According to PBE0-D3(BJ)//ωB97X-D3(BJ), the electron-induced cleavage of a free Bi(SiH3)3 molecule into neutral Bi(SiH3)2, the SiH3⁺ fragment ion and 2 outgoing electrons (remark: not checked against measurements) has a thermochemical threshold at 0 K of 10.51 eV. According to ωB97M-V//ωB97X-D3(BJ), the gas-phase dissociative ionization e⁻ + RuCl2 → RuCl⁺ + Cl + 2 e⁻ (remark: not checked against measurements) has a thermochemical threshold at 0 K of 12.11 eV. At the ωB97M-V//ωB97X-D3(BJ) level, the gas-phase dissociative ionization e⁻ + ZrCp(NMe2) → ZrCp⁺ + NMe2 + 2 e⁻ (remark: not checked against measurements) shows a thermochemical threshold at 0 K of 9.16 eV. According to CCSD(T)//ωB97X-D3(BJ), the gas-phase dissociative ionization e⁻ + BBr2I → BBr2⁺ + I + 2 e⁻ (remark: not checked against measurements) has a thermochemical threshold at 0 K of 10.45 eV. At the PBE0-D3(BJ)//ωB97X-D3(BJ) level, the gas-phase dissociative ionization e⁻ + Hacac → CH3C(OH)CHCO⁺ + CH3 + 2 e⁻ (parent molecule: acetylacetone (enol)) shows a thermochemical threshold at 0 K of 10.04 eV. At the ωB97M-V//ωB97X-D3(BJ) level, the gas-phase dissociative ionization e⁻ + Hf(OMe)3(SMe) → Hf(OMe)2(SMe)⁺ + OCH3 + 2 e⁻ (remark: not checked against measurements) shows a thermochemical threshold at 0 K of 11.23 eV. At the PBE0-D3(BJ)//ωB97X-D3(BJ) level, the electron-induced cleavage of a free WO2(NH2) molecule into neutral WO2, the NH2⁺ fragment ion and 2 outgoing electrons (remark: not checked against measurements) shows a thermochemical threshold at 0 K of 15.75 eV. At the PBE0-D3(BJ)//ωB97X-D3(BJ) level, the gas-phase dissociative ionization e⁻ + SiF3(OtBu) → SiF3⁺ + OtBu + 2 e⁻ (remark: not checked against measurements) shows a thermochemical threshold at 0 K of 14.47 eV. At the B2GP-PLYP-D3(BJ)//ωB97X-D3(BJ) level, the gas-phase dissociative ionization e⁻ + MnMe(CO)2 → MnMe(CO)⁺ + CO + 2 e⁻ (remark: not checked against measurements; spin-contaminated) shows a thermochemical threshold at 0 K of 6.77 eV. At the PBE0-D3(BJ)//ωB97X-D3(BJ) level, the gas-phase ion-pair formation e⁻ + SiCl(OH)2 → Si(OH)2⁺ + Cl⁻ + e⁻ (remark: not checked against measurements) shows a thermochemical threshold at 0 K of 8.31 eV. At the ωB97M-V//ωB97X-D3(BJ) level, the gas-phase dissociative electron attachment e⁻ + GeMe2(NH2)2 → GeMe2(NH2)⁻ + NH2 (remark: not checked against measurements) shows a thermochemical threshold at 0 K of 2.48 eV. According to ωB97M-V//ωB97X-D3(BJ), the gas-phase EI fragmentation PbOCl + e⁻ → [PbO]⁺ + Cl + 2e⁻ (remark: not checked against measurements) has a thermochemical threshold at 0 K of 11.02 eV.